Calculated properties

r²SCAN predicts that the M-type lutetium orthotantalate (010) surface (terminated by 2 O over Lu) has a calculated forbidden gap width at the crystal surface of 4.62 eV.

r²SCAN predicts that the O5Sr2W (11-2) surface [C2/c, #15] (terminated by O over 2 O, 2 O and 2 Sr) has a calculated forbidden gap width at the crystal surface of 2.67 eV.

r2SCAN+rVV10 gives the S3SnZr (100) surface [Pnma, #62] (terminated by Sn over S (out of ZrS), S, Zr (out of ZrS) and S) a calculated forbidden gap width at the crystal surface of 1.13 eV.

r²SCAN predicts that the (100) surface of scottyite (BaCu2O7Si2) (terminated by O over half a layer of Ba2Si4, 2 O and 2 O) has a calculated forbidden gap width at the crystal surface of 1.22 eV.

r²SCAN gives the Ca3O7Ti2 (100) surface [Cmc21, #36] (terminated by O over Ca) a calculated forbidden gap width at the crystal surface of 2.90 eV.

r2SCAN+rVV10 gives the AlBa2LaSe5 (010) surface [Cmc21, #36] (terminated by LaSe over Se) a calculated forbidden gap width at the crystal surface of 1.58 eV.

r2SCAN+U gives the (11-2) surface of MnFeF5 [C2/c] (ending in 2 F over F) a calculated forbidden gap width at the crystal surface of 1.58 eV.

r²SCAN gives the CrN2Sc (11-26) surface [R-3m, #166] (terminated by N over ScCr) a calculated forbidden gap width at the crystal surface of 0.86 eV.

r²SCAN gives the AlBiO4 (010) surface [Cmmm, #65] (terminated by O over BiAlO2) a calculated forbidden gap width at the crystal surface of 0.44 eV.

r²SCAN predicts that the (001) surface of LiLa2OsO6 [P21/c] (ending in half a plane of La2O2 over 2 O, LiOs, 2 O, La2O2 and 2 O) has a calculated forbidden gap width at the crystal surface of 1.18 eV.

r2SCAN+U predicts that the Mo3O8Zn2 (10-10) surface [P63mc, #186] (terminated by 2 O over Zn2O2) has a calculated forbidden gap width at the crystal surface of 1.12 eV.

r²SCAN predicts that the MoO6Sc2 (110) surface [P42/mnm, #136] (terminated by O over 2 O) has a calculated forbidden gap width at the crystal surface of 1.57 eV.

r²SCAN gives the Ga2O5Sr2 (100) surface [Pbca, #61] (terminated by half a layer of Sr2O2 over Ga, O, O, O, Ga, SrO, SrO, Ga, O, O, O, Ga, Sr2O2 and Ga) a calculated forbidden gap width at the crystal surface of 3.42 eV.

r²SCAN gives the La2N2Se (001) surface [C2/c, #15] (terminated by half a layer of Se over La) a calculated forbidden gap width at the crystal surface of 0.27 eV.

r²SCAN predicts that the calcite-type gallium orthoborate (01-12) surface (terminated by half a layer of BO over O) has a calculated forbidden gap width at the crystal surface of 3.78 eV.

r²SCAN predicts that the (010) surface of cesium fluorosulfonate (CsSO3F) [P21/c, #14] (terminated by half a layer of O over S, Cs, OF, OF, Cs, S and 4 O) has a calculated forbidden gap width at the crystal surface of 5.74 eV.